Ca(OH)I in C2/m by r2SCAN+rVV10 => electron occupation of the 2p subshell per oxygen atom 5.2, normalized first moment of the occupied O 2p projected density of states about the VBM -3.16 eV, electron occupation of the 1s subshell per hydrogen atom 0.3, normalized first moment of the occupied H 1s projected density of states about the VBM -5.84 eV, electron occupation of the 5p subshell per iodine atom 5.7, normalized first moment of the occupied I 5p projected density of states about the VBM -1.35 eV
KFeS2 in C2/c by r²SCAN => elastic stiffness C46 -1.7 GPa